Crystal  Space group  Case  Method  Remark  Result
interstitial La atom in organosilicate glass (SiCOH) with one methyl per three Si atoms  -  Fermi level at the middle of the band gap  r²SCAN+rVV10 on r²SCAN geometries  not checked against measurements; the glass is a bond-switching model; a higher charge may be more stable  energetically favoured charge state 1 e
cubic ordered In₀.₇₅Al₀.₂₅As  P-43m, cubic  Ga incorporated on the Al sublattice (Ga(Al)), ordered alloy  r²SCAN+rVV10  -  Q_Bader(Ga), q = 0 0.78 e
tetragonal Ru₂Al₃  I4/mmm, tetragonal  Co incorporated on the Ru sublattice (Co(Ru))  PBEsol + defect scattering theory  not checked against measurements  orientationally averaged specific residual resistivity (dilute limit) 3.24 μΩ cm per at.%
amorphous In-Ga oxide (In:Ga = 1:1)  -  O atom (neighbours Ga at 1.86 Å (which has 4 O), In at 2.12 Å (5 O), In at 2.24 Å (6 O), In at 2.59 Å (6 O)), defect-free, quenched sample 2, 1 eV broadening, energy scale calibrated to ZnO's measured peak  LAK with a full core hole on r²SCAN geometries  not checked against measurements; a learned potential made the glass  O K-edge absorption cross section at the 1st of 3 peaks 1.04 Mb; O K-edge XANES peak height (absolute cross section, 2nd of 3 peaks) 0.77 Mb; maximum cross-section of the 3rd of 3 peaks in the O K-edge absorption spectrum 0.78 Mb
isolated neutral Si–Sr diatomic system  -  most stable electronic state found, E = 0 for the dissociated atoms  scalar-relativistic Hartree-Fock  not checked against measurements  interatomic potential at 0.2 Å 9982.4 eV; interatomic potential at 0.25 Å 6165.4 eV; interatomic potential at 0.3 Å 4014.5 eV; interatomic potential at 0.35 Å 2755.5 eV; interatomic potential at 0.4 Å 1982.2 eV; interatomic potential at 0.45 Å 1473.2 eV
diamond cubic Si  Fd-3m, cubic  pair made of a substitutional Zn impurity and a substitutional As impurity (Zn(Si)–As(Si)), energetically preferred configuration in each charge state  DD-r²SCAN  -  (-/0) thermodynamic transition level above the valence band edge 0.32 eV; ∂(ε(0/-1) − E_VBM)/∂P -4 meV/GPa; rate of change with pressure of E_C − E_T for the (0/-1) level -13 meV/GPa
a free-standing (011) film of 8 cation layers cut from monoclinic (P21/c) Hf0.5Zr0.5O2  -  Hf and Zr in alternate planes, with 3 H2O taken up on each face per 38 Å² cell  r²SCAN+rVV10  not checked against measurements; sensitive to the arrangement of H  ⟨d_bond⟩ in cation layer 1 from the higher-E_vac face 2.131 angstrom; ⟨d_bond⟩ in cation layer 2 from the higher-E_vac face 2.122 angstrom; ⟨d_bond⟩ in cation layer 3 from the higher-E_vac face 2.130 angstrom; ⟨d_bond⟩ in cation layer 4 from the higher-E_vac face 2.128 angstrom; ⟨d_bond⟩ in cation layer 5 from the higher-E_vac face 2.127 angstrom; ⟨d_bond⟩ in cation layer 6 from the higher-E_vac face 2.130 angstrom
cubic Ru  Fm-3m, cubic  substitutional W on the Ru site at the (111) intrinsic stacking fault  r²SCAN (VASP)  this method missed its lab check; no larger than its uncertainty  change in fault energy per 1% of sites, estimated for a dilute random solid solution -1.7 mJ/m²